compound  symmetry  case  functional  remark  result
bare AlN(10-10)  -  ordered monolayer of the sulfonic acid C12H26O3S (R-SO3H → RSO3* + H*, R = dodecyl, H* on a surface anion), 2.59 molecules per nm², 2 per cell  optB88-vdW on rev-vdW-DF2 geometries  this kind of calculation missed its lab check; such changes were mostly too negative  coating-induced work function change Δφ from the vacuum level shift under flat-band conditions -0.31 eV
Si2Cl6* → SiCl2SiCl3* + Cl* step on Si-terminated NbSi2(10-12) at a CH3O precoverage of 3.9 nm⁻²  -  in-plane cell area 1.53 nm²  harmonic transition-state theory on RPBE//rev-vdW-DF2  the layer rearranges into a higher form than its reference, and a lower one may exist; any barrier to entering the layer is left out; may be too fast, as any rise to the separated fragments isn't counted  log10 of the reactive uptake coefficient at 300 °C, excluding site blocking by the layer -18.8
rearranged form of fluorinated monoclinic HfO2(-111), with F, then modified (O replaced by 2 F: 0.8 per nm²)  -  recoil ejection of HfF3 from the surface, HfF3 recoiling as a unit along the outward normal, bound to the surface by 3 Hf–F bonds, its Hf initially 1.07 Å below the uppermost atom, 1.31 nm² supercell at 0 K  r2SCAN  not checked against measurements  energy cost of removing a neutral HfF3 group with both fragment and surface held rigid 9.14 eV
a-GaZnO (Ga:Zn = 5:1)  -  O atom (bonded to 3 Ga and 1 Zn; 3.73 Å from the defect) at interstitial H (charge +1; as a hydroxyl; nearest metals Ga at 2.3 Å, Ga at 2.5 Å, Zn at 2.6 Å, Ga at 2.6 Å and Zn at 3.1 Å)  r2SCAN  not checked against measurements; a learned potential made the glass; without the cell's charged background, about 0.2 eV higher per unit of positive charge; with the core hole its sign may differ  O 1s BE shift (initial state only) vs. mean O BE of the defect-free film 0.15 eV; O 1s binding energy shift in the initial-state approximation, relative to the same atom without the defect 0.09 eV
a-InZnO (In:Zn = 2:1)  -  O vacancy holding one H (charge 0; as H on metal; the missing O was bonded to 3 In; nearest metals In at 2.1 Å, In at 2.2 Å, In at 2.8 Å, In at 2.9 Å and In at 3.5 Å)  LAK on r²SCAN geometries  not checked against measurements; a learned potential made the glass; the structure isn't a minimum in HSE06; this form is never the stable one in HSE06  square root of the second central moment of the full EPR spectrum due to In, Ga and H hyperfine interactions 258.1 mT; root-mean-square width of the entire electron spin resonance spectrum arising from indium, gallium and hydrogen hyperfine interactions (neglecting the nucleus that broadens it most) 173.4 mT; participation ratio (PR) of the spin density as a fraction of a roughly 170-atom cell 0.053
Si diffusion along the coincidence interface of W(110) with N-terminated TiN(111)  -  near-coincidence 14:13 cell, rotated through 0.8°, TiN layer under 0.8% and -2.2% in-plane strain  r2SCAN  this method missed its lab check; an idealized interface  migration energy of the Si–vacancy pair on W sites along [-111] 2.84 eV; migration energy of the Si–vacancy pair on W sites along [1-12] 2.84 eV
gas-phase ion-pair formation e⁻ + YCp2(SH) → YCp(SH)⁺ + Cp⁻ + e⁻  -  -  r²SCAN-D4//ωB97X-D3(BJ)  not checked against measurements  Eth (thermochemical, 0 K) 8.22 eV
MoOCl4* + B* → MoOCl3* + BCl* on Mo(321) (16.2 B/nm² precoverage)  -  in-plane cell area 1.11 nm²  harmonic transition-state theory on r²SCAN+rVV10//rev-vdW-DF2  the same calculation in rev-vdW-DF2 missed its lab check on clean surfaces' barriers; it may split as it lands; the surface itself rearranges; the search may have missed a lower arrangement of the layer; may be too fast, as any rise to the separated fragments isn't counted  log10 of the forward reaction rate per site in s⁻¹ at unit coverages and 200 °C -1.3; log10 of the forward reaction rate per site in s⁻¹ at unit coverages and 300 °C 1.2; log10 of the forward reaction rate per site in s⁻¹ at unit coverages and 400 °C 2.9
clean TiC(100)  -  ordered monolayer of the phosphonic acid C4H11O3P (R-PO(OH)2 → RPO3H* + ½ H2, R = butyl)  BEEF-vdW on rev-vdW-DF2 geometries  not checked against measurements; a small difference, which magnifies errors  energy change per molecule added on taking the packing density from 3.06 to 3.57 per nm² (negative if energy is released) -1.4 eV; energy change per molecule added on taking the packing density from 3.57 to 4.29 per nm² (negative if energy is released) -1.4 eV
first reaction intermediate formed when the HF2⁻ ion cleaves the Hf-O bond of Hf(OH)F2-OHf(OH)3 (a model cluster for HfO2) in aqueous solution  -  3 further explicit waters, etchant at 1 mol/L, a path on which the metal first binds the new group; at this point: with the bond whole and a new group other than water on the metal  B3LYP-D4/C-PCM  -  Hf–O_LG distance (LG: leaving group) 2.153 Å
F-43m phase of GaSb with Be-for-Ga substitution at 6.25% of the Ga positions (doping level 1.1×10²¹ cm⁻³)  -  host at its undoped r2SCAN+rVV10 lattice constants, with regularly spaced neutral dopants  r2SCAN  not checked against measurements  computed lattice-strain component of ΔEg upon doping 0.129 eV
AlF3  -  lattice Al atom given an initial recoil energy, α-AlF3, PKA with 6 F neighbours, 176-atom cell, T = 0 K, launched ~3° off [10-10], 40° off the nearest bond, impact parameter 1.1 Å with the F atom 1.4 Å ahead, one run, PKA energy 81 eV  r²SCAN molecular dynamics  there may be one vacancy fewer  residual Al vacancy count 2; residual F vacancy count 0.00
alpha-Al2O3  R-3c  C on O's site next to Zr on Al's site, charge 0, spin 1/2, about C1 symmetry, nucleus: O with 4 Al at 1.85 to 2.01 Å, 2.66 Å from the atom with the most spin  HSE06  -  Np↑ − Np↓ in the atom's PAW sphere 0.025 electrons
TaN  P-6m2  free-standing 1.3 nm thick (0001) film, 9 atomic layers, both faces Ta-terminated, with 6.7 N atoms/nm² adsorbed in an ordered layer on the top face  r2SCAN  -  perpendicular offset Δz of N above the highest-lying atom of the film 1.04 Å; smallest N adatom–Ta nearest-neighbour separation 1.94 Å
bare Ir(111) surface  -  band of the Mo-Cl stretch of Cl bonded to Mo (one mode per cell) at the reacting site before the step MoO2Cl* → MoO2* + Cl* (earlier: MoO2Cl2 dissociates at its bond to Cl), in-plane cell area of 1.0 nm²  PBEsol  -  average bond length for the stretching mode 2.246 Å
one HF molecule on free-standing monolayer h-BN with a triangular 16-atom hole (ten B and six N) whose 12 rim atoms are replaced by O  -  inequivalent top and bottom sides of the relaxed defect, top assigned to one of them by convention  HSE06-D3(BJ) on r²SCAN+rVV10 geometries  r2SCAN+rVV10 missed its lab check on the few such cases measured; partly strain, at r2SCAN+rVV10's lattice constant; only a gas that has settled in a well meets a barrier  permeation TS energy (gas-phase reference) -0.255 eV
cubic CdS  #216  platinum in an interstitial position  r2SCAN  -  minimum Pt–S interatomic distance in charge state +2 2.47 Å
gaseous Hf(NMe2)3(OEt)  -  name: tris(dimethylamido)(ethoxo)hafnium  G0W0@ωB97X-D3(BJ)//ωB97X-D3(BJ)  not checked against measurements  EB of occupied level 19 (numbered from the HOMO, degenerate levels grouped) 29.6 eV; EB of occupied level 20 (numbered from the HOMO, degenerate levels grouped) 39.3 eV
the reaction Ni(acac)* + H* → Ni* + Hacac* on Al-terminated Ni2Al3(10-11)  -  Hacac: acetylacetone (enol), acac: acetylacetonate  rev-vdW-DF2  this method missed its lab check; the barrier may be far too high, as the path may not begin at the reactant's lowest pose; only an estimate, as no saddle converged  activation energy Ea (reference: reactants adsorbed separately) 2.06 eV
reaction Si(OH)3-Si(SiH3)3 + HF (Si-Si cleavage, aqueous, Si cluster model)  -  microsolvated by 3 extra waters, 1 mol/L etchant, associative route  ωB97M-V/C-PCM//B3LYP-D4  this method missed its lab check  ΔG‡(25 °C, largest rise from reactants or any earlier minimum) 62.9 kJ mol⁻¹; per-bond log10 TST rate (rate in s⁻¹) for 1 M etchant at T = 25 °C 1.8
Nb  #229  Pd solute  RPBE on r²SCAN geometries  the same calculation in r2SCAN missed its lab check  equilibrium activation enthalpy of interstitial diffusion, with its most stable site as the zero of energy 3.49 eV
O3≡Ge• dangling bond near the GeO2/Ge(001) interface  -  3.7 Å into the amorphous GeO2 from interface 2, total charge 0, reaction: Ge-H + HCl → Ge-Cl + H2  HISS  one path at one site in one model; the reactants have a lower arrangement; not checked against measurements  forward barrier height 2.69 eV; energy of reaction (final minus initial state) 0.38 eV
CdTe  -  aluminum at the cadmium position, using elemental reference phases for the atomic chemical potentials  r²SCAN+rVV10 with HSE06 band edges  not checked against measurements  formation energy with the Fermi level at midgap -0.07 eV; q minimizing the formation energy E_f(q) at EF = Eg/2 above the VBM 1 e
hydroxyl-covered anatase TiO2(001) with a terminal OH density of 4.7 × 10¹⁴ cm⁻²  -  surface Ti atom (bonded to 4 O, and to 2 F of the adsorbate; 1.6 Å below the adsorbate-free surface's top heavy atom) beside reacted NF3 (split into NO (with O from the slab, with no bond to the surface) and 3 × F (on Ti)), surface coverage 0.78 nm⁻²  r²SCAN on r²SCAN+rVV10 geometries  the real surface's full reconstruction is left out; other products may be lower  ground-state Bader charge of Ti 2.37 e; net Bader charge of the core-ionized titanium atom, core-hole charge included 2.18 e